Calculated properties

Crystal & Symmetry & System & Method & Result \\
\hline
LaScSi & I4/mmm & - & r²SCAN & formation energy from the elements -0.70 eV atom⁻¹ \\
beta-Mn-type Al$_2$W$_3$C & - & (310) surface plane & r²SCAN & vacuum work function 4.39 eV \\
W$_2$Sr$_2$N$_5$ & C2/m, monoclinic & - & r²SCAN with the gap of HSE06, with independent particles & film extinction coefficient at 365 nm 0.58; film refractive index at 365 nm 2.75 \\
GaAuCa$_6$ & P2$_1$/m, monoclinic & - & r²SCAN & maximum local magnetic moment 0.04 Bohr magnetons; J$_s$ 0.03 T; magnitude of the spin polarisation P at the Fermi energy 20 % \\
chalcopyrite cadmium tin diphosphide & I$\bar{4}$2d, tetragonal & - & G₀W₀@r²SCAN (with r²SCAN's spin-orbit coupling added) & calculated min. direct gap (G0W0, incl. SOC) 1.10 eV; calculated E$_g$,dir − E$_g$ (G0W0+SOC) 0.00 eV \\
BaNiO3-type barium titanium trisulfide & - & - & r²SCAN+rVV10 & plasma frequency ω$_p$ along a 0.53 eV; plasma energy along the b direction 0.53 eV; unscreened plasma frequency along c 0.60 eV; intraband plasma frequency maximised over crystal directions 0.60 eV \\
K$_2$Zn(NH$_2$)$_4$ (potassium ammonozincate) & P$\bar{1}$, triclinic & (10$\bar{1}$) surface plane & r²SCAN+rVV10 & γ$_{surf}$ 0.25 J m-2 \\
LaPtSn & P-62m & - & PBEsol & mass density 10.83 g/cm3; energy relative to the most stable decomposition products -85 meV atom⁻¹; electronic DOS g(E$_F$) 0.28 per eV per atom \\
Al$_2$Si$_2$O$_7$ & C2/c, monoclinic & - & r²SCAN, quasi-harmonic to first order & axial thermal expansivity (1/c)(dc/dT) at room temperature from the r2SCAN meta-GGA 2.4 10⁻⁶/K \\
Ba2YInTe5 & Cmc21 & - & AMSET without the carriers' screening of phonons (r²SCAN's bands fitted to HSE06's, with spin-orbit coupling) & AMSET hole drift mobility at T = 900 K 4 cm² V⁻¹ s⁻¹; p-type PF_max (AMSET, 900 K) 3.1 μW/(cm K²); AMSET-predicted Seebeck coefficient α at n$_h$ = 10¹⁹ cm⁻³ and T = 900 K 422 μV K⁻¹; peak p-type ZT at 900 K with an assumed lattice thermal conductivity 0.25; hole mobility μ$_h$ at 900 K along the second-highest-mobility axis (AMSET) 4 cm² V⁻¹ s⁻¹; polar optical phonon scattering rate of holes in the pure crystal at 900 K 445.0 per ps \\
EuAl$_2$S$_4$ (europium thioaluminate) & Fddd, orthorhombic & - & HSE06 & calculated VBM–CBM gap 2.92 eV \\
ZnPtO3 & R-3 & - & r²SCAN+rVV10 & bulk modulus B$_0$ 190 GPa \\